First-principles data

At the r²SCAN level, a neutral Sc vacancy (12-fold site) in Co1 Sb1 Sc4 (C2/c) (24-atom cell) shows a maximum change in position of a host atom of 0.244 Å.
At the GGA-PBEsol level, a sheet of YHBrI (remark: doubtful) shows a valence band maximum below the vacuum level of 6.04 eV.
At the r²SCAN level, Ni1 Pt2 Y3 (P4/mmm) (remark: doubtful: the k-mesh, or the interpolation on it, may be too coarse) shows a lattice parameter c of 10.35 Å.
At the SevenNet-0+D3(BJ) (machine-learned potential) level, neutral N on the Br site in Br2 Li5 N1 (Immm) (40-atom cell, from the pure elements) shows a ΔE$_f$ of 3.84 eV.
At the MACE-MPA-0 (machine-learned potential) level, a free-standing 2D crystal of In1 Sb5 Te9 (Cm) (1 layer) (remark: doubtful: it includes the strain energy of another functional's geometry) shows a heat of formation of -0.16 eV atom⁻¹.
According to N12, the (110) surface of RhPtNiGa (F-43m) (6.3 Å film) (remark: doubtful: it includes the strain energy of another functional's geometry) has a specific surface energy of 1.78 J m-2.
At the r²SCAN+SOC level, the (100) facet of Nb1 Sn1 Ta1 (I4mm) (8.8 Å film) shows a specific surface energy of 2.21 J m-2.
According to r²SCAN, La4 Mn2 Ni3 Pt3 Si8 (C2) has a D(E) averaged from about 0.4 eV below to about 0.4 eV above E$_F$ of 0.445 states/eV per atom, a spin polarization around the Fermi energy of 5.38 %, a largest atomic spin magnetic moment of 3.644 μB and a formation energy referenced to the P$\bar{4}$m2 phases of La$_2$Ni$_3$MnSi$_4$ and La$_2$Pt$_3$MnSi$_4$ of -5.614 meV/atom.
At the vdW-DF-cx level, Ag substituting for Pb in pyrite-type PbO2 (Pa-3) (1 in 8) (remark: doubtful: it includes the strain energy of another functional's geometry) shows a substitution energy E$_{sub}$ of 3.85 eV.
At the MACE-MPA-0 (machine-learned potential) level, Ba4 N1 P7 Ti4 (I$\bar{4}$2m) shows a mean atomic volume of 24.5 A^3/atom.
At the r²SCAN level, the (010) facet of Al2 Si2 Sr3 (Immm) (4.8 Å film) shows a specific surface energy of 0.81 J m-2.
According to RS-DDH, a Cd substitutional on In in Au1 In1 Zr1 (F$\bar{4}$3m) (1 in 8) has a theoretical E$_{LUMO}$ − E$_{HOMO}$ of 0.000 eV.
At the r²SCAN level, the (110) surface of Ti2Ru5Al3 (P2/m) (5.5 Å film) shows a D(E) averaged from about 0.2 eV below to about 0.2 eV above E$_F$ of 0.640 states/eV per atom.
At the HSE level, neutral Pt on the S site in a sheet of platinum disulfide (PtS$_2$) (36-atom cell) (remark: doubtful) shows a CBM depth below vacuum of 4.21 eV.
According to TASK, a Ge substitutional on B (site 2 of 2) in β-NiB$_4$O$_7$ (12.5% Ge) has a theoretical largest E$_g$ near the Fermi energy of 1.350 eV and a theoretical E$_{LUMO}$ − E$_{HOMO}$ of 0.000 eV.
According to GGA-PBEsol, Si substituting for C in Ti4NbC4 (I4/m) (1 in 16) has a D(E) averaged from about 0.4 eV below to about 0.4 eV above E$_F$ of 0.391 states/eV per atom.